Computed values

When Ga at the Si site near the SiO2-on-GaN polar-face interfaces (5.7 Å into amorphous SiO2 from interface 2 (N face, (000-1), of GaN), site bonded to 4 O) is calculated with HSE06 (remark: one site in one model; this method missed its lab check), the vertical level above valence band of GaN (charge 0 to -1) is 2.20 eV, the relaxation energy after the vertical transition (charge 0 to -1) is 1.61 eV and the mass-weighted displacement ΔQ between the charge states (0/-1) is 3.5 amu^½ Å.